First-principles data

We ran r2SCAN+rVV10 on Al(111) on IrO2(110) (rutile structure) (remark: this method failed its lab check) and found that its interface separation energy is 3.49 J m-2, its min(W_sep, 2γ_metal) is 2.06 J m-2 and its equilibrium wetting angle θeq is 0 °. We ran r2SCAN+rVV10 with HSE06 band edges on a film of wolframite indium niobate (110) on pyrochlore lutetium stannate (110) and found that its valence band lineup (film measured from the substrate) is -0.11 eV and its conduction band lineup (film measured from the substrate) is 0.31 eV. When Fd-3m PrPt2(100) on I41/a BaMoO4(001) is calculated with r2SCAN+rVV10 (remark: this method failed a lab check: work of separation), the work of separation per unit area is 1.33 J m-2. We ran HSE06 on F-43m CuI(110) on P-4m2 AlInAs2(100) [zincblende (110)] (remark: not checked against measurements) and found that its valence band lineup (film measured from the substrate) is -0.20 eV and its conduction band lineup (film measured from the substrate) is 0.93 eV. We ran dielectric-dependent PBE0 on 4H-SiC with an a-Nb0.6P0.4O2.5 overlayer (remark: a learned potential made the glass) and found that its calculated Eg (insulator) is 5.761 eV. When Pnma GeSe(001) on P-4m2 CdZnTe2(100) [zincblende (110)] is calculated with r2SCAN+rVV10 with HSE06 band edges, the valence band lineup (film measured from the substrate) is 0.55 eV and the conduction band lineup (film measured from the substrate) is 0.36 eV. We ran r2SCAN+rVV10 with HSE06 band edges on a rhenium(0001) contact to 1L-SnSe (remark: the sheet didn't stay whole; this method failed a lab check: a barrier's change between two contacts, against spectra) and found that its n-type SBH is 0.78 eV and its p-type SBH is 0.765 eV. When amorphous Ta0.8Zr0.2O2.4 on Ga2AsP is calculated with dielectric-dependent PBE0 (remark: a learned potential made the glass; this method failed its lab check), the calculated Eg (insulator) is 5.563 eV. When Pmn21 Ag3PS4(010) on Cmcm La3TaO7(110) is calculated with r2SCAN+rVV10 with HSE06 band edges, the valence band lineup (film measured from the substrate) is 0.59 eV and the conduction band lineup (film measured from the substrate) is -2.04 eV. We ran r2SCAN on the a-HfO2/largely disordered CaRe interface, with 7 interfacial O atoms per nm² (remark: a learned potential made the glass) and found that its workfunction of the detached gate metal is 2.929 eV. We ran r2SCAN+rVV10 with HSE06 band edges on monolayer GeS on AuIn2(111) (remark: this method failed a lab check: a barrier's change between two contacts, against spectra) and found that its n-type SBH is 0.85 eV and its p-type SBH is 1.549 eV. When scandium trialuminide (111) deposited on sodium oxide (111) (antifluorite structure) is calculated with r2SCAN+rVV10, the interfacial distance is 2.55 Å. When lead titanate/KNb0.5Ta0.5O3, coherently strained to (001)-oriented SrTiO3 is calculated with a dielectric-dependent hybrid + SOC, the valence band lineup (first layer measured from the second layer) is 1.212 eV, the calculated bandgap of the first layer is 2.410 eV and the calculated bandgap of the second layer is 3.378 eV. When As substituting for Ge or Si at the SiO2/Si0.75Ge0.25(001) interface (sheet concentration of 1.66×10¹⁴ atoms/cm²) is calculated with r2SCAN (remark: a nearly equal site gives another shift; energies inside the oxide are probably several eV too high; an idealized interface; this method failed its lab check), the site energy when replacing germanium in the interior of Si0.75Ge0.25, with the main interface site taken as zero is -0.09 eV, the site energy when replacing silicon in the interior of Si0.75Ge0.25, with the main interface site taken as zero is -0.01 eV, the energy at the Ge site in the sixth atomic layer of Si0.75Ge0.25 relative to the main interface site is -0.03 eV, the energy on the Ge site in the third Si0.75Ge0.25 atomic layer relative to the main interface site is 0.09 eV, the ΔE (substituting for Si in Si0.75Ge0.25 atomic layer 2, relative to the main interface site) is 0.04 eV and the ΔE (substituting for Ge in Si0.75Ge0.25 atomic layer 2, relative to the main interface site) is 0.00 eV. We ran r2SCAN+rVV10 with HSE06 band edges on a film of monoclinic beryllium diphosphide (11-1) on trigonal hafnium disulfide (0001) and found that its valence band lineup (film measured from the substrate) is 0.77 eV and its conduction band lineup (film measured from the substrate) is 0.47 eV. When a cubic ScPt3(110)/cubic LaPb3(110) junction is calculated with r2SCAN+rVV10, the work of separation per unit area is 3.02 J m-2, the minimum distance across the interface d_min is 2.69 Å and the V_CPD is 1.49 eV. We ran r2SCAN+rVV10 with HSE06 band edges on a Td-MoTe2 contact to 1L-GeS (remark: this method failed a lab check: a barrier's change between two contacts, against spectra) and found that its n-type SBH is 1.64 eV and its p-type SBH is 0.76 eV. We ran r2SCAN with HSE06 band edges on aluminum in contact with 3C-SiC(100) (remark: this method failed its lab check) and found that its n-type SBH is 0.81 eV and its p-type SBH is 1.41 eV. When Al on SiC (3C) is measured, the Schottky barrier for electrons is 0.16 eV (n-type, as-deposited contact). When Al on SiC (6H) is measured, the Schottky barrier for holes is 1.45 eV (p-type, C-V). When a fluorite calcium fluoride (111)/fcc silver(111) junction is calculated with r2SCAN+rVV10 (remark: this method missed its lab check), the bulk static dielectric constant of the film material along the film normal is 7.05 and the bulk ε∞,zz of the film material (z along the film normal) is 2.20. When the L12 NbIr3(100)/rock-salt lithium iodide (100) interface is calculated with r2SCAN+rVV10 with HSE06 band edges (remark: this method failed a lab check: a barrier's change between two metals on one substrate), the n-type SBH is 2.35 eV and the p-type SBH is 2.61 eV. We ran r2SCAN+rVV10 with HSE06 band edges on a titanium(0001) contact to 1L-PtTe2 (remark: this method failed a lab check: a barrier's change between two contacts, against spectra) and found that its n-type SBH is 1.04 eV and its p-type SBH is -0.389 eV. When the a-Al2O3/crystalline Zr3WN4 interface, with 7 interfacial O atoms per nm² is calculated with r2SCAN (remark: a learned potential made the glass), the workfunction of the detached gate metal is 4.680 eV. When P63/mmc WS2(0001) on F-43m AlAs(110) is calculated with r2SCAN+rVV10 with HSE06 band edges, the valence band lineup (film measured from the substrate) is 0.22 eV and the conduction band lineup (film measured from the substrate) is -0.25 eV. When the a-HfO2/NiPt interface is calculated with r2SCAN (remark: a learned potential made the glass), the workfunction of the detached gate metal is 4.743 eV and the unrelaxed work of adhesion is 1.845 J m-2. When an orthorhombic cobalt digermanide (111)/orthorhombic dicobalt silicide (001) junction is calculated with r2SCAN+rVV10, the work of separation per unit area is 3.20 J m-2, the minimum distance across the interface d_min is 2.23 Å and the V_CPD is 0.20 eV. When InGaAs2 with an a-LaO1.29N0.14 overlayer is calculated with r2SCAN (remark: a learned potential made the glass; this method failed its lab check), the dielectric film density is 6.147 g/cm³ and the relative permittivity of the insulating film at optical frequencies is 4.568. We ran r2SCAN+rVV10 with HSE06 band edges on a film of orthorhombic barium metasilicate (001) on rhombohedral KYS2(10-14) and found that its valence band lineup (film measured from the substrate) is -2.04 eV and its conduction band lineup (film measured from the substrate) is 1.17 eV. We ran r2SCAN on the a-Al2O3/AgNb interface (remark: a learned potential made the glass; this method failed a lab check: effective work function on HfO₂) and found that its Φm,eff is 4.036 eV. We ran r2SCAN+rVV10 on a hexagonal aluminum diboride (0001)/tetragonal Zr3GeO8(001) junction and found that its minimum distance across the interface d_min is 1.76 Å and its interface dipole potential is 0.33 eV. We ran r2SCAN+rVV10 on I-42d AgGaTe2(110) on F-43m CdSe(110) (remark: not checked against measurements) and found that its valence band lineup (film measured from the substrate) is 0.91 eV and its conduction band lineup (film measured from the substrate) is 0.60 eV. When the tetragonal zirconium dihydride (101)/orthorhombic Y3GaO6(110) interface is calculated with r2SCAN+rVV10 with HSE06 band edges (remark: this method failed a lab check: a barrier's change between two metals on one substrate), the n-type SBH is 1.48 eV and the p-type SBH is 3.95 eV. We ran r2SCAN+rVV10 with HSE06 band edges on a film of monoclinic magnesium tungstate (010) on orthorhombic germanium selenide (100) and found that its valence band lineup (film measured from the substrate) is -2.88 eV and its conduction band lineup (film measured from the substrate) is 0.60 eV.